Formula & Symmetry & System & Functional & Remark & ²⁹Si a$_{iso}$ [MHz] & b(²⁹Si) (A∥ = a + 2b) [MHz] \\
\hline
diamond cubic Si & Fd$\bar{3}$m & $\mathrm{In_{Si}}$–$\mathrm{Sn_{Si}}$ center, charge 0, spin 1/2, about C3v symmetry, nucleus: Si with 4 Si at 2.34 to 2.36 Å, 6.14 Å from the atom with the most spin, mean of 3 alike & hybrid DFT (HSE06) & the isotropic part lacks core polarization & -8.15 & -3.80 \\